Relaxed structures from a DFT study of these cases:
- an O vacancy with 2 N in place of 2 O beside it near the interface of amorphous Al2O3 on monolayer MoS2
- an O vacancy near the interface of amorphous Al2O3 on monolayer MoS2

They can include metastable forms and reference structures, such as a clean host or a free molecule. Learned potentials proposed many of the starting structures, and made any amorphous part.

A periodic cell (Al60H8Mo16N2O91S32, charge +3, net moment 1 μB), relaxed in r2SCAN+rVV10:
209
Lattice="12.6898 0 0 0 10.9897 0 0 0 19.6064" pbc="T T T"
S 3.752 1.69 1.538
S 2.154 4.443 1.545
S 5.34 4.436 1.538
S 8.502 4.439 1.545
S 11.677 4.442 1.53
S 0.572 7.191 1.522
S 3.756 7.179 1.533
S 10.07 7.196 1.548
S 2.167 9.93 1.547
S 0.543 1.697 1.615
S 6.922 1.688 1.552
S 10.084 1.687 1.556
S 6.918 7.186 1.552
S 5.34 9.932 1.555
S 8.499 9.93 1.563
S 11.631 9.924 1.575
Mo 2.166 0.78 3.101
Mo 5.332 0.776 3.107
Mo 8.499 0.772 3.116
Mo 11.661 0.764 3.125
Mo 0.567 3.546 3.121
Mo 3.749 3.523 3.093
Mo 6.92 3.522 3.108
Mo 10.096 3.535 3.102
Mo 2.16 6.278 3.091
Mo 5.332 6.262 3.101
Mo 8.498 6.265 3.107
Mo 11.675 6.278 3.078
Mo 0.558 9.011 3.091
Mo 3.756 9.004 3.095
Mo 6.917 9.013 3.117
Mo 10.074 9.012 3.132
S 11.675 4.48 4.639
S 0.569 7.186 4.646
S 2.155 9.913 4.62
S 0.571 1.696 4.669
S 3.746 1.693 4.65
S 6.913 1.693 4.671
S 10.095 1.705 4.659
S 5.33 4.432 4.659
S 8.508 4.435 4.668
S 2.169 4.457 4.654
S 3.745 7.178 4.658
S 6.908 7.175 4.667
S 10.09 7.169 4.668
S 5.325 9.931 4.665
S 8.491 9.93 4.688
S 11.679 9.919 4.676
H 2.047 10.793 6.559
H 8.585 1.303 6.867
H 8.87 6.72 6.985
O 11.427 3.398 7.143
H 3.081 2.269 7.216
O 2.187 2.646 7.395
O 2.185 0.013 7.501
O 9.132 1.466 7.64
O 4.926 2.089 7.733
O 10.397 9.326 7.701
O 12.171 0.635 7.85
Al 10.886 1.934 7.816
O 8.46 7.063 7.794
O 4.023 4.869 7.928
N 1.015 5.413 7.889
O 0.737 8.871 7.892
O 6.817 4.53 7.99
Al 1.124 1.377 8.228
Al 2.362 4.256 8.191
Al 11.959 9.847 8.239
Al 5.368 3.665 8.33
Al 12.317 4.317 8.294
Al 1.056 7.146 8.333
O 2.855 7.678 8.342
Al 8.983 8.706 8.387
Al 2.551 9.48 8.433
O 4.54 9.975 8.406
O 5.691 7.141 8.475
Al 7.162 6.063 8.6
Al 5.191 0.673 8.672
Al 4.072 6.458 8.658
O 7.354 9.308 8.988
Al 5.656 8.786 9.1
O 0.328 2.832 9.216
O 6.922 0.843 9.345
Al 8.687 1.68 9.399
O 10.379 2.327 9.498
O 1.964 1.112 9.761
O 11.517 4.76 9.832
O 2.695 3.884 9.935
O 0.156 7.309 9.916
O 12.043 9.859 10.065
O 9.341 0.146 10.188
O 5.326 3.543 10.169
N 9.409 8.239 10.157
O 2.241 9.656 10.217
O 4.636 0.896 10.357
O 7.582 6.108 10.351
O 3.884 6.217 10.425
Al 7.763 10.418 10.408
Al 1.649 2.658 10.553
O 7.877 2.611 10.687
Al 11.575 2.997 10.656
Al 11.801 6.18 10.772
O 5.07 8.62 10.813
Al 3.054 0.269 10.903
Al 6.077 1.988 10.882
Al 0.66 8.793 10.876
Al 4.001 4.495 11.034
Al 10.94 10.885 10.979
O 8.622 8.836 11.164
O 11.963 1.25 11.439
Al 8.815 7.014 11.428
Al 3.606 7.636 11.487
O 0.448 3.251 11.77
Al 6.77 5.512 11.81
O 6.806 10.883 11.815
O 10.334 6.28 11.886
O 1.901 7.828 11.945
O 10.438 3.554 12.03
O 2.459 1.679 12.075
Al 8.745 3.086 12.118
Al 5.509 9.766 12.137
O 12.658 5.711 12.26
O 3.829 10.332 12.349
O 5.229 4.947 12.376
O 12.302 8.458 12.379
O 2.851 4.289 12.513
O 5.845 2.218 12.672
O 10.476 10.414 12.653
Al 0.543 1.591 12.79
O 7.622 4.269 12.76
O 7.71 6.743 12.774
O 8.745 1.646 13.131
Al 0.997 4.4 13.087
Al 10.887 4.955 13.063
Al 0.707 7.148 13.129
O 4.05 7.124 13.14
O 6.064 8.82 13.482
Al 11.06 8.961 13.534
O 1.284 0.014 13.638
Al 3.11 2.656 13.613
Al 10.243 0.863 13.677
Al 7.033 1.282 13.732
Al 6.005 3.821 13.783
Al 3.507 5.541 13.825
Al 3.032 10.708 13.842
O 11.899 1.501 14.088
O 1.373 2.839 14.092
O 1.677 5.818 14.094
Al 8.023 5.771 14.219
O 12.139 4.399 14.273
O 9.589 4.918 14.293
O 4.21 3.904 14.523
Al 4.748 8.028 14.491
O 9.67 8.344 14.475
O 3.66 1.2 14.594
O 12.325 7.282 14.628
O 6.458 5.297 14.841
O 6.834 10.917 14.844
O 6.856 2.647 14.87
Al 7.22 9.154 14.901
O 3.524 9.366 14.917
O 11.706 9.805 14.999
Al 0.28 0.013 15.097
O 9.712 0.417 15.251
Al 12.51 2.845 15.367
O 3.877 6.248 15.544
Al 0.019 5.683 15.652
O 8.324 6.588 15.848
O 5.906 8.297 15.78
Al 9.967 7.194 15.9
Al 9.851 4.399 16.033
Al 12.584 8.374 16.098
Al 10.026 9.843 16.148
O 0.504 1.339 16.248
O 10.746 2.868 16.197
O 1.149 9.657 16.162
O 10.965 5.753 16.332
Al 4.063 1.415 16.351
Al 4.251 4.471 16.376
O 8.226 9.595 16.383
O 0.605 4.147 16.456
Al 6.952 2.777 16.649
Al 2.864 9.565 16.561
Al 7.035 0.045 16.737
Al 9.813 1.443 16.69
O 3.279 2.933 16.692
Al 6.985 5.523 16.697
O 0.998 6.976 16.667
O 8.275 4.153 16.784
O 10.908 8.376 16.832
O 5.703 1.321 16.884
Al 2.738 6.719 16.902
O 5.804 4.106 17.043
O 2.997 0.224 17.2
O 8.125 1.457 17.169
O 3.616 8.21 17.426
O 10.547 0.051 17.509
Al 1.951 3.77 17.492
Al 5.547 8.119 17.476
Al 1.361 0.841 17.699
O 2.993 5.171 17.651
O 6.237 6.624 17.841
O 6.039 9.831 17.895
H 11.322 10.904 18.099
O 1.522 2.423 18.558
O 0.312 10.812 18.591
H 5.669 10.259 18.681
H 0.547 10.271 19.347
H 1.041 2.438 19.412

A periodic cell (Al60H8Mo16N2O91S32, charge +3, net moment 1 μB), relaxed in r2SCAN+rVV10:
209
Lattice="12.6898 0 0 0 10.9897 0 0 0 19.6064" pbc="T T T"
S 3.668 1.687 1.529
S 6.835 1.687 1.537
S 10 1.686 1.541
S 2.067 4.441 1.536
S 5.253 4.436 1.528
S 8.414 4.438 1.53
S 11.593 4.441 1.516
S 0.489 7.192 1.511
S 3.672 7.177 1.525
S 6.831 7.185 1.541
S 9.984 7.196 1.533
S 2.087 9.927 1.544
S 5.256 9.928 1.543
S 8.412 9.927 1.548
S 0.457 1.694 1.607
S 11.551 9.926 1.559
Mo 2.082 0.778 3.093
Mo 5.248 0.773 3.095
Mo 8.414 0.771 3.099
Mo 11.575 0.762 3.114
Mo 0.48 3.545 3.111
Mo 3.664 3.521 3.083
Mo 6.835 3.52 3.094
Mo 10.009 3.534 3.085
Mo 2.075 6.276 3.081
Mo 5.248 6.261 3.093
Mo 8.413 6.263 3.094
Mo 11.589 6.279 3.063
Mo 0.472 9.01 3.082
Mo 3.673 9.001 3.088
Mo 6.834 9.011 3.107
Mo 9.99 9.012 3.115
S 3.663 1.691 4.64
S 10.007 1.705 4.641
S 5.246 4.429 4.649
S 2.083 4.454 4.643
S 11.585 4.483 4.622
S 0.482 7.184 4.635
S 3.661 7.175 4.65
S 2.07 9.911 4.61
S 0.487 1.695 4.66
S 6.83 1.691 4.657
S 8.422 4.434 4.653
S 6.828 7.173 4.659
S 10.003 7.169 4.654
S 5.243 9.93 4.657
S 8.409 9.932 4.673
S 11.589 9.918 4.667
H 1.932 10.776 6.55
H 8.601 1.266 6.876
O 11.506 3.346 7.093
H 3.07 2.279 7.22
H 9.001 6.801 7.185
O 2.173 2.659 7.393
O 2.132 0.028 7.472
O 9.146 1.494 7.632
O 4.862 2.119 7.721
Al 10.894 1.933 7.816
O 12.142 0.61 7.897
O 4.026 4.89 7.94
N 1.036 5.431 7.875
O 0.719 8.89 7.889
O 6.8 4.524 7.963
O 8.498 7.059 7.975
O 10.361 9.216 7.989
Al 1.109 1.383 8.226
Al 2.374 4.264 8.187
Al 12.354 4.299 8.243
Al 5.353 3.669 8.338
Al 1.093 7.174 8.302
O 2.867 7.716 8.324
Al 11.944 9.828 8.33
O 5.656 7.18 8.404
Al 2.539 9.522 8.43
O 4.465 10.037 8.383
Al 7.09 6.073 8.547
Al 8.88 8.713 8.619
Al 5.188 0.716 8.654
Al 4.056 6.481 8.665
O 7.224 9.476 8.749
Al 5.598 8.836 9.012
O 0.338 2.826 9.22
O 6.929 0.975 9.288
Al 8.696 1.774 9.389
O 10.379 2.426 9.466
O 1.987 1.125 9.746
O 11.576 4.766 9.775
O 2.694 3.905 9.938
O 0.307 7.337 9.928
O 12.072 9.873 10.145
O 9.351 0.248 10.177
O 5.333 3.546 10.178
O 2.25 9.676 10.227
O 7.424 6.178 10.304
Al 7.789 10.446 10.252
O 4.669 0.893 10.36
O 3.903 6.236 10.439
O 8.711 8.781 10.46
Al 1.664 2.663 10.551
Al 11.582 3.037 10.642
O 7.91 2.684 10.699
Al 11.965 6.163 10.68
O 5.079 8.648 10.762
Al 3.073 0.284 10.888
Al 6.142 1.978 10.88
Al 0.708 8.82 10.932
Al 4.003 4.499 11.042
Al 10.908 10.886 11.005
Al 8.504 7.287 11.263
N 10.273 6.706 11.4
O 11.885 1.293 11.478
Al 3.642 7.654 11.515
O 6.867 10.916 11.662
O 0.458 3.26 11.773
Al 6.732 5.518 11.79
O 10.45 3.716 11.984
O 1.942 7.848 12.001
Al 5.552 9.855 12.029
O 2.479 1.692 12.065
Al 8.786 3.144 12.127
O 12.616 5.712 12.269
O 3.859 10.349 12.328
O 5.221 4.931 12.39
O 12.342 8.488 12.437
O 2.856 4.304 12.524
O 5.943 2.209 12.682
O 7.655 4.341 12.739
O 7.64 6.814 12.717
O 10.436 10.377 12.667
Al 0.535 1.613 12.797
O 10.269 6.555 12.769
O 8.817 1.694 13.13
Al 1.025 4.417 13.095
Al 10.927 4.9 13.225
Al 0.705 7.155 13.158
O 4.132 7.155 13.183
O 6.182 8.966 13.383
O 1.294 0.028 13.611
Al 3.119 2.672 13.614
Al 11.036 8.93 13.566
Al 10.269 0.848 13.695
Al 7.128 1.326 13.779
Al 6.017 3.816 13.801
Al 3.048 10.746 13.808
Al 3.546 5.557 13.869
O 11.913 1.506 14.109
O 1.386 2.844 14.097
Al 8.075 5.73 14.131
O 1.694 5.852 14.069
O 12.196 4.392 14.344
O 9.556 4.698 14.358
Al 4.889 8.234 14.352
O 4.245 3.859 14.514
O 3.668 1.217 14.585
O 9.553 8.538 14.598
O 12.295 7.272 14.668
O 6.501 5.295 14.809
O 6.971 10.924 14.843
O 6.92 2.679 14.894
Al 7.436 9.157 14.886
O 3.608 9.432 14.883
O 11.719 9.797 15.007
Al 0.306 10.983 15.081
O 9.737 0.437 15.281
Al 12.54 2.828 15.422
O 3.813 6.076 15.622
Al 0.012 5.675 15.728
O 6.016 8.292 15.675
O 8.368 6.562 15.766
Al 9.964 7.214 15.961
Al 9.836 4.368 16.104
Al 12.605 8.373 16.115
O 1.202 9.624 16.098
Al 10.034 9.855 16.177
O 0.537 1.306 16.25
Al 4.07 1.416 16.342
O 10.782 2.863 16.281
Al 4.229 4.441 16.412
O 10.944 5.749 16.352
O 0.619 4.137 16.518
Al 2.911 9.548 16.518
O 8.248 9.623 16.497
Al 6.991 5.512 16.64
Al 7.057 0.045 16.744
Al 9.831 1.441 16.737
Al 6.967 2.783 16.681
O 3.262 2.92 16.718
O 1.002 6.961 16.699
O 5.717 1.324 16.856
O 8.27 4.162 16.865
O 10.934 8.383 16.859
O 5.803 4.104 17.029
Al 2.743 6.665 16.956
O 3.026 0.2 17.186
O 8.137 1.465 17.204
Al 5.583 8.112 17.369
O 3.656 8.179 17.355
O 10.572 0.048 17.543
Al 1.955 3.753 17.573
Al 1.392 0.8 17.7
O 2.981 5.147 17.785
O 6.284 6.638 17.776
O 5.984 9.829 17.828
H 11.358 10.888 18.113
O 0.354 10.721 18.549
O 1.526 2.365 18.586
H 5.555 10.243 18.589
H 0.58 10.23 19.342
H 1.02 2.362 19.428

A periodic cell (Al60H8Mo16N2O91S32, charge +4, net moment 2 μB), relaxed in r2SCAN+rVV10:
209
Lattice="12.6898 0 0 0 10.9897 0 0 0 19.6064" pbc="T T T"
S 11.67 4.391 1.546
S 0.564 7.139 1.54
S 3.745 7.129 1.547
S 0.535 1.645 1.63
S 3.738 1.643 1.555
S 6.91 1.64 1.561
S 10.076 1.636 1.567
S 2.145 4.393 1.568
S 5.325 4.386 1.554
S 8.49 4.389 1.558
S 6.906 7.135 1.56
S 10.063 7.145 1.561
S 2.158 9.879 1.562
S 5.328 9.882 1.561
S 8.489 9.88 1.57
S 11.628 9.874 1.582
Mo 2.155 0.727 3.115
Mo 5.32 0.725 3.115
Mo 8.487 0.722 3.122
Mo 11.653 0.71 3.134
Mo 0.556 3.495 3.141
Mo 3.74 3.476 3.115
Mo 6.908 3.474 3.117
Mo 10.085 3.484 3.112
Mo 2.151 6.229 3.108
Mo 5.322 6.215 3.111
Mo 8.485 6.217 3.116
Mo 11.665 6.228 3.095
Mo 0.548 8.96 3.104
Mo 3.748 8.954 3.106
Mo 6.907 8.963 3.121
Mo 10.064 8.963 3.138
S 11.66 4.424 4.64
S 2.149 9.858 4.63
S 0.562 1.639 4.679
S 3.738 1.638 4.66
S 6.902 1.643 4.677
S 10.084 1.651 4.659
S 2.157 4.411 4.666
S 5.325 4.387 4.67
S 8.494 4.388 4.674
S 0.56 7.136 4.655
S 3.742 7.132 4.669
S 6.898 7.13 4.674
S 10.074 7.124 4.674
S 5.319 9.881 4.672
S 8.479 9.881 4.69
S 11.666 9.867 4.683
H 2.023 10.798 6.563
H 8.605 1.251 6.871
H 8.897 6.684 7.011
O 11.446 3.405 7.115
H 3.11 2.285 7.25
O 2.201 2.661 7.385
O 2.188 0.028 7.495
O 9.151 1.494 7.622
O 4.897 2.107 7.723
O 10.409 9.321 7.685
O 12.179 0.648 7.844
Al 10.899 1.947 7.813
O 8.468 7.053 7.797
O 4.028 4.884 7.939
N 1.016 5.43 7.878
O 0.742 8.888 7.873
O 6.815 4.53 8.005
Al 1.133 1.395 8.225
Al 2.376 4.258 8.198
Al 11.963 9.858 8.241
Al 12.308 4.324 8.291
Al 1.065 7.18 8.336
O 2.86 7.686 8.346
Al 5.367 3.666 8.357
Al 8.995 8.7 8.376
Al 2.571 9.498 8.432
O 4.545 9.985 8.38
O 5.698 7.148 8.472
Al 7.164 6.065 8.614
Al 5.201 0.688 8.652
Al 4.082 6.47 8.68
O 7.363 9.317 8.95
Al 5.663 8.799 9.083
O 0.334 2.858 9.201
O 6.941 0.866 9.276
Al 8.692 1.713 9.381
O 10.381 2.376 9.478
O 1.977 1.147 9.752
O 11.528 4.795 9.821
O 2.683 3.924 9.944
O 0.178 7.322 9.916
O 12.047 9.87 10.062
O 9.362 0.17 10.155
O 5.313 3.522 10.187
N 9.404 8.257 10.155
O 2.235 9.686 10.206
O 4.649 0.88 10.342
Al 7.78 10.444 10.348
O 7.582 6.121 10.361
O 3.899 6.232 10.444
Al 1.651 2.682 10.557
O 7.88 2.61 10.688
Al 11.572 3.02 10.661
Al 11.801 6.21 10.778
O 5.067 8.645 10.796
Al 3.053 0.291 10.892
Al 6.097 1.954 10.908
Al 0.674 8.814 10.883
Al 10.944 10.898 10.979
Al 4.008 4.504 11.056
O 8.606 8.864 11.146
O 11.962 1.272 11.426
Al 8.808 7.039 11.435
Al 3.628 7.644 11.515
O 6.804 10.969 11.717
O 0.446 3.274 11.767
Al 6.773 5.525 11.823
O 10.333 6.31 11.891
O 10.437 3.584 12.02
O 1.918 7.855 11.956
O 2.466 1.702 12.069
Al 8.747 3.101 12.117
Al 5.519 9.849 12.066
O 12.658 5.732 12.259
O 3.831 10.358 12.337
O 5.235 4.959 12.384
O 12.304 8.477 12.378
O 2.852 4.315 12.529
O 5.861 2.22 12.694
O 10.475 10.43 12.651
Al 0.538 1.616 12.787
O 7.628 4.282 12.766
O 7.709 6.762 12.786
O 8.757 1.666 13.136
Al 1 4.425 13.09
Al 10.887 4.976 13.066
Al 0.708 7.168 13.132
O 4.078 7.15 13.187
O 6.132 8.926 13.405
Al 11.049 8.972 13.538
O 1.277 0.033 13.621
Al 3.11 2.683 13.618
Al 10.245 0.874 13.687
Al 7.06 1.318 13.764
Al 5.999 3.827 13.798
Al 3.026 10.754 13.821
Al 3.512 5.558 13.883
O 11.898 1.518 14.084
O 1.368 2.856 14.089
O 1.67 5.853 14.093
Al 8.021 5.768 14.221
O 12.14 4.419 14.274
O 9.592 4.929 14.295
Al 4.823 8.198 14.386
O 4.225 3.883 14.525
O 9.612 8.403 14.481
O 3.648 1.225 14.595
O 12.296 7.303 14.622
O 6.897 10.922 14.838
O 6.876 2.671 14.891
O 6.46 5.298 14.85
Al 7.338 9.156 14.87
O 3.559 9.426 14.895
O 11.701 9.819 14.999
Al 0.276 0.029 15.083
O 9.721 0.439 15.268
Al 12.509 2.862 15.367
O 3.816 6.118 15.625
Al 0.009 5.696 15.656
O 5.962 8.286 15.699
O 8.326 6.595 15.845
Al 9.956 7.219 15.909
Al 9.846 4.42 16.04
Al 12.583 8.386 16.091
O 1.157 9.665 16.143
O 0.501 1.345 16.244
O 10.747 2.89 16.204
Al 10.036 9.876 16.178
Al 4.056 1.431 16.349
O 10.958 5.777 16.338
Al 4.233 4.465 16.42
O 8.246 9.61 16.418
O 0.599 4.161 16.461
Al 2.873 9.569 16.533
Al 7.043 0.051 16.723
Al 9.811 1.471 16.703
Al 6.952 2.788 16.668
O 3.258 2.941 16.717
Al 6.977 5.526 16.691
O 0.987 6.987 16.668
O 8.275 4.167 16.8
O 10.91 8.397 16.833
O 5.7 1.326 16.871
Al 2.719 6.69 16.946
O 5.8 4.109 17.067
O 3 0.223 17.198
O 8.123 1.468 17.186
Al 5.549 8.12 17.394
O 3.624 8.205 17.381
O 10.554 0.084 17.533
Al 1.926 3.779 17.52
Al 1.362 0.836 17.686
O 2.952 5.169 17.77
O 6.237 6.644 17.824
O 6.007 9.835 17.833
H 11.334 10.936 18.114
O 1.497 2.413 18.567
H 5.546 10.29 18.55
O 0.322 10.823 18.616
H 0.588 10.166 19.261
H 0.986 2.422 19.398

A periodic cell (Al60H8Mo16N2O91S32, charge +2), relaxed in r2SCAN+rVV10:
209
Lattice="12.6898 0 0 0 10.9897 0 0 0 19.6064" pbc="T T T"
S 3.719 1.705 1.533
S 6.891 1.703 1.543
S 2.121 4.455 1.545
S 5.307 4.45 1.535
S 8.471 4.453 1.541
S 11.647 4.455 1.53
S 0.542 7.204 1.522
S 3.725 7.19 1.532
S 6.887 7.199 1.549
S 10.04 7.209 1.545
S 2.137 9.942 1.545
S 5.31 9.942 1.546
S 0.511 1.712 1.612
S 10.055 1.702 1.551
S 8.469 9.942 1.556
S 11.603 9.938 1.57
Mo 2.135 0.794 3.096
Mo 5.301 0.789 3.097
Mo 8.468 0.786 3.107
Mo 11.63 0.778 3.122
Mo 3.718 3.536 3.091
Mo 6.888 3.535 3.102
Mo 10.065 3.548 3.099
Mo 0.535 3.56 3.122
Mo 2.129 6.29 3.091
Mo 5.302 6.276 3.099
Mo 8.468 6.278 3.104
Mo 11.643 6.292 3.076
Mo 0.526 9.024 3.09
Mo 3.726 9.017 3.091
Mo 6.887 9.027 3.112
Mo 10.044 9.026 3.127
S 3.717 1.704 4.646
S 11.64 4.493 4.64
S 0.537 7.199 4.645
S 2.126 9.928 4.616
S 0.541 1.709 4.668
S 6.88 1.705 4.662
S 10.061 1.718 4.652
S 5.3 4.444 4.657
S 8.475 4.448 4.665
S 2.139 4.468 4.655
S 3.715 7.192 4.656
S 6.881 7.19 4.667
S 10.058 7.184 4.666
S 5.295 9.947 4.659
S 8.461 9.948 4.681
S 11.645 9.933 4.675
H 2.077 10.798 6.568
H 8.651 0.995 6.922
O 11.468 3.364 7.111
H 9.028 6.804 7.165
H 3.111 2.269 7.266
O 2.205 2.641 7.412
O 2.213 0.01 7.51
O 9.143 1.422 7.626
O 4.927 2.096 7.715
O 12.182 0.62 7.819
Al 10.888 1.917 7.806
O 10.451 9.252 7.826
O 4.04 4.865 7.935
N 1.014 5.398 7.874
O 0.786 8.853 7.865
O 8.59 7.058 7.99
O 6.835 4.551 8.07
Al 1.121 1.37 8.227
Al 2.373 4.262 8.198
Al 12.315 4.296 8.296
Al 1.076 7.129 8.334
O 2.885 7.651 8.324
Al 12.019 9.833 8.26
Al 5.384 3.659 8.355
Al 2.595 9.455 8.415
O 4.587 9.957 8.363
O 5.737 7.147 8.47
Al 5.203 0.67 8.648
Al 7.219 6.084 8.671
Al 4.122 6.459 8.657
Al 9.11 8.679 8.713
O 7.412 9.312 9.041
Al 5.722 8.795 9.092
O 0.315 2.808 9.216
O 6.91 0.859 9.319
Al 8.668 1.703 9.389
O 10.338 2.4 9.437
O 1.937 1.098 9.768
O 11.522 4.756 9.823
O 2.677 3.902 9.947
O 0.169 7.3 9.912
O 12.187 9.9 10.058
O 9.302 0.248 10.249
O 5.287 3.493 10.17
O 2.299 9.626 10.199
O 4.618 0.856 10.327
O 3.918 6.222 10.421
O 7.62 6.238 10.41
Al 1.646 2.654 10.547
N 9.655 8.653 10.516
Al 7.768 10.441 10.471
O 7.846 2.644 10.674
Al 11.532 2.93 10.654
Al 11.777 6.184 10.76
O 5.079 8.65 10.794
Al 3.04 0.257 10.882
Al 6.073 1.947 10.896
Al 0.702 8.781 10.871
Al 4.025 4.497 11.037
Al 10.83 10.608 10.977
O 8.357 8.993 11.403
O 11.816 1.169 11.459
Al 8.843 7.253 11.483
Al 3.639 7.64 11.481
O 6.723 0.091 11.798
O 0.416 3.189 11.765
Al 6.831 5.6 11.857
O 10.315 6.303 11.88
O 1.931 7.802 11.933
O 10.428 3.559 12.018
O 2.465 1.668 12.062
Al 8.734 3.098 12.096
Al 5.497 9.856 12.065
O 12.655 5.691 12.239
O 3.807 10.331 12.337
O 5.27 4.988 12.355
O 12.349 8.459 12.387
O 2.859 4.293 12.508
Al 0.477 1.541 12.741
O 5.801 2.269 12.675
O 10.464 10.34 12.713
O 7.646 4.301 12.771
O 7.76 6.796 12.854
Al 10.875 4.963 13.039
O 8.74 1.651 13.103
Al 0.987 4.375 13.07
Al 0.717 7.127 13.107
O 4.065 7.133 13.165
O 6.095 8.916 13.394
Al 10.247 0.851 13.613
Al 3.112 2.656 13.588
Al 11.082 8.902 13.551
O 1.263 10.985 13.611
Al 7.02 1.283 13.679
Al 6.008 3.829 13.764
Al 3.009 10.734 13.816
Al 3.506 5.538 13.854
O 11.901 1.479 14.092
O 1.373 2.831 14.077
O 1.666 5.811 14.079
Al 8.048 5.75 14.238
O 12.138 4.391 14.258
O 9.614 4.91 14.305
Al 4.8 8.164 14.377
O 4.224 3.881 14.504
O 9.666 8.343 14.524
O 3.646 1.202 14.584
O 12.312 7.273 14.613
O 6.864 2.637 14.845
Al 7.297 9.152 14.827
O 6.869 10.913 14.807
O 6.475 5.281 14.852
O 3.552 9.406 14.892
O 11.721 9.773 15.014
Al 0.266 0.01 15.075
O 9.729 0.403 15.209
Al 12.525 2.834 15.343
Al 0.025 5.666 15.632
O 3.826 6.12 15.595
O 5.955 8.258 15.68
O 8.352 6.542 15.887
Al 9.978 7.172 15.941
Al 9.863 4.383 16.035
Al 12.592 8.364 16.092
O 1.168 9.643 16.144
Al 10.037 9.822 16.105
O 0.518 1.323 16.235
O 10.76 2.853 16.191
Al 4.062 1.408 16.332
O 10.985 5.732 16.35
O 0.616 4.134 16.443
Al 4.247 4.447 16.381
O 8.235 9.585 16.36
Al 2.878 9.551 16.533
Al 9.816 1.423 16.645
Al 6.959 2.754 16.619
Al 7.045 0.027 16.683
O 3.274 2.921 16.695
Al 6.989 5.488 16.688
O 1 6.96 16.655
O 8.283 4.118 16.783
O 10.923 8.363 16.849
O 5.705 1.298 16.852
Al 2.732 6.672 16.926
O 5.807 4.074 17.043
O 8.13 1.433 17.139
O 3.01 0.206 17.192
Al 5.557 8.091 17.378
O 3.633 8.184 17.372
O 10.547 0.035 17.478
Al 1.944 3.755 17.5
Al 1.369 0.815 17.68
O 2.972 5.146 17.735
O 6.231 6.609 17.807
O 6.021 9.804 17.814
H 11.316 10.886 18.071
O 1.518 2.393 18.552
H 5.603 10.242 18.568
O 0.32 10.794 18.584
H 0.566 10.234 19.323
H 1.021 2.401 19.397
